Calculated properties

triclinic SrRuF₆ (P1̄), (11̄0) facet, terminated by F over F and F by r²SCAN → E_surf 0.24 J/m^2
InTaF6 (Fm-3m), (110) surface, ending in 2 F over InTaF2 by r²SCAN → E_surf 0.07 J/m^2
C6H12Ga4O18P6 (P-1), (010) surface, ending in Ga over O by r2SCAN+rVV10 → E_surf 0.81 J/m^2
orthorhombic BaSi₂O₂N₂ (Pbcn), (010) facet, terminated by N over Si by r²SCAN → E_surf 1.37 J/m^2
trigonal Hf₂N₂S (P3̄m1), (011̄1) facet, terminated by N over Hf by r²SCAN → E_surf 1.15 J/m^2
full-Heusler Fe₂TiSi, (110) facet, terminated by Fe₂TiSi over Fe₂TiSi by r²SCAN → E_surf 3.03 J/m^2
rhombohedral LiScS₂ (R3̄m), (101̄1) facet, terminated by a half layer of Li over S by r²SCAN → E_surf 0.73 J/m^2
WMo3 (Cmcm), (001) surface, ending in WMo3 over WMo3 by r²SCAN → E_surf 3.15 J/m^2
bcc Fe (Im-3m), (211) surface, ending in Fe over Fe by r²SCAN → E_surf 2.58 J/m^2; vs experimental value: Fe (Im-3m): mean surface energy = 1.95 J/m²
Hf2Pd (I4/mmm), (001) surface, ending in half a plane of Pd over Hf by r²SCAN → E_surf 1.77 J/m^2
C4H6ClCuN10 (P2/c), (010) surface, ending in Cl over half a plane of H and 2 C by r2SCAN+rVV10 → E_surf 0.19 J/m^2
orthorhombic YCo₂In (Pmma), (100) facet, terminated by a half layer of Co over YCoIn by r²SCAN → E_surf 1.46 J/m^2
monoclinic C₁₆H₁₀AgClN₂O₄ (Pc), (010) facet, terminated by O over 2 H (out of C₂H₂N₂), 2 C (out of C₂H), ClO (out of C₂H₂ClO), C₂H₂O₂, C₂H₂ (out of C₂H₂ClO), H (out of C₂H), H, AgC₂, 2 C, C₂N₂ (out of C₂H₂N₂) and CH₂ by r2SCAN+rVV10 → E_surf 0.26 J/m^2
cubic ordered Mg₀.₇₅Zn₀.₂₅Te (P4̄3m), (100) facet, terminated by a half layer of Mg over 2 Te by r2SCAN+rVV10 → E_surf 0.63 J/m^2
rock-salt cesium hydride, (110) facet, terminated by a half layer of CsH over CsH by r2SCAN+rVV10 → E_surf 0.25 J/m^2
BaSi2 (P6/mmm), (10-10) surface, ending in half a plane of Ba over Si by r²SCAN → E_surf 0.51 J/m^2
monoclinic C₁₂H₈MnN₄S₂ (C2/c), (110) facet, terminated by 2 H (out of C₃H₂NS) over 2 C, C₂H₂, CNS, H, H, CH, C₃NS (out of C₃H₂NS) and C by r2SCAN+rVV10 → E_surf 0.16 J/m^2
tetragonal ZrOS (P4/nmm), (100) surface, ending in ZrOS over ZrOS by r²SCAN → E_surf 0.96 J/m^2
orthorhombic Sc₂Te₃ (scandium(III) telluride) (Fddd), (010) facet, terminated by Sc₂Te₃ over Sc₂Te₃ by r2SCAN+rVV10 → E_surf 0.51 J/m^2
monoclinic ordered TiGe₀.₅Si₀.₅ (P2₁/m), (001) facet, terminated by Ge over Ti by r²SCAN → E_surf 2.12 J/m^2
cubic ErNi₄Au (F4̄3m), (100) facet, terminated by a half layer of Au over 2 Ni by r²SCAN → E_surf 2.01 J/m^2
hexagonal CrN (chromium nitride) (P6̄m2), (0001) facet, terminated by a half layer of N over Cr by r²SCAN → E_surf 2.50 J/m^2
orthorhombic Ni₄Nb₂O₉ (Pbcn), (101) facet, terminated by O (out of 5 O) over O, Ni, 4 O (out of 5 O), Nb, Ni, Ni₂Nb, 6 O, Ni₂Nb, Ni, Nb and 5 O by r2SCAN+U → E_surf 1.37 J/m^2
tetragonal Ba₂ZnN₂ (I4/mmm), (110) facet, terminated by Ba₂ZnN₂ over Ba₂ZnN₂ by r²SCAN → E_surf 0.42 J/m^2
tetragonal pentatantalum trisilicide, (101) facet, terminated by Ta over Si by r²SCAN → E_surf 2.34 J/m^2
CsCl-type barium selenide, (110) facet, terminated by BaSe over BaSe by r2SCAN+rVV10 → E_surf 0.63 J/m^2
PtCuSn2 (P-3m1), (0001) surface, ending in half a plane of Cu over Sn by r²SCAN → E_surf 1.23 J/m^2
orthorhombic AuAlTe₂ (Ibam), (010) facet, terminated by Te over AuAl by r2SCAN+rVV10 → E_surf 0.18 J/m^2
tetragonal BaCa₄Cu₂N₄ (P4/ncc), (100) facet, terminated by a half layer of Ba over CaN by r²SCAN → E_surf 0.78 J/m^2
tetragonal BaSm₂PtO₅ (P4/mbm), (100) facet, terminated by Sm over 2 O by r²SCAN (remark: The ionisation energy lies outside the usual range, so it may be wrong) → E_surf 1.75 J/m^2
Ba3Zn2As4 (C2/m), (010) surface, ending in Ba3Zn2As4 over Ba3Zn2As4 by r2SCAN+rVV10 → E_surf 0.85 J/m^2
orthorhombic SrIn₂O₄ (strontium indate) (Pnma), (100) facet, terminated by Sr over O by r²SCAN → E_surf 1.33 J/m^2